Calculated properties

Within r2SCAN+D3(BJ)-ATM, Ge substituting for V in Cu3V2O8 (space group P-1) (1 in 4) is found to have a net spin magnetic moment per cell of 5 μ_B and a largest local magnetic moment (spin contribution) of 0.688 μ_B.

Within DFT (PBEsol), a neutral Sn vacancy (site 2 of 2) in HfSn3O8 (space group Immm) (24-atom cell) is found to have a net spin magnetic moment per cell of 4 μ_B and a largest local magnetic moment (spin contribution) of 0.794 μ_B.

Within vdW-DF-cx, W at the Ta position (W<sub>Ta</sub>) in K<sub>3</sub>Po<sub>2</sub>Se<sub>2</sub>Ta (space group Fmm2, orthorhombic) (1 in every 4 substituted) is found to have a net spin magnetic moment per cell of 1 μ_B and a largest local magnetic moment (spin contribution) of 0.662 μ_B.

Within r2SCAN+rVV10, Mn substituting for Ti in LiNbO3-type MgTiO3 (space group R3c) (12.5% Mn) is found to have a net spin magnetic moment per cell of 3 μ_B and a largest local magnetic moment (spin contribution) of 2.591 μ_B.

Rh at the Gd position (Rh<sub>Gd</sub>) (site 1 of 2) in bixbyite Gd<sub>2</sub>O<sub>3</sub> (1 in every 16 substituted) was studied in r2SCAN meta-GGA, where its net spin magnetic moment per cell equals 105 μ_B and its largest local magnetic moment (spin contribution) equals 6.750 μ_B.

Within r2SCAN+rVV10, the neutral O vacancy (V<sub>O</sub>) (site 6 of 6) in FeLiO<sub>3</sub> (space group P1, triclinic) (30-atom supercell) (remark: not the ground state) is found to have a net spin magnetic moment per cell of 18 μ_B and a largest local magnetic moment (spin contribution) of 2.902 μ_B.

Within WC, a neutral C antisite on the N site (C<sub>N</sub>) in a sheet of CuC<sub>4</sub>N<sub>2</sub>H<sub>4</sub>Cl<sub>2</sub> (26-atom supercell) is found to have a net spin magnetic moment per cell of 1 μ_B and a largest local magnetic moment (spin contribution) of 0.514 μ_B.

Within r2SCAN meta-GGA, the neutral Ni vacancy (V<sub>Ni</sub>) (next to 4 N) in BrC<sub>2</sub>N<sub>2</sub>NiRb (space group I4/mmm, tetragonal) (28-atom supercell) (remark: doubtful) is found to have a net spin magnetic moment per cell of 2 μ_B and a largest local magnetic moment (spin contribution) of 1.611 μ_B.

P at the Se position (P<sub>Se</sub>) (site 2 of 2) in CrS<sub>4</sub>Se<sub>2</sub>V<sub>2</sub> (space group P3m1, trigonal) (1 in every 8 substituted) was studied in BEEF-vdW (remark: doubtful: the moment doesn't fit the electron count, so bands are partly filled on this k-mesh), where its net spin magnetic moment per cell equals 8.003 μ_B and its largest local magnetic moment (spin contribution) equals 1.128 μ_B.

Ta at the Mo position (Ta<sub>Mo</sub>) in Mo<sub>2</sub>NaO<sub>8</sub>Rb<sub>3</sub> (space group P-3m1, trigonal) (1 in every 6 substituted) was studied in rVV10, where its net spin magnetic moment per cell equals 1 μ_B and its largest local magnetic moment (spin contribution) equals 0.312 μ_B.

Within r2SCAN meta-GGA, neutral interstitial O (O<sub>i</sub>) in BaPtTe (space group P6<sub>3</sub>/mmc, hexagonal) (24-atom supercell) (remark: doubtful) is found to have a net spin magnetic moment per cell of 0.221 μ_B and a largest local magnetic moment (spin contribution) of 0.032 μ_B.

A neutral Cl vacancy (site 2 of 2) in K2TlCl3 (space group Immm) (30-atom cell) was studied in DFT (PBEsol), where its net spin magnetic moment per cell equals 1 μ_B and its largest local magnetic moment (spin contribution) equals 0.130 μ_B.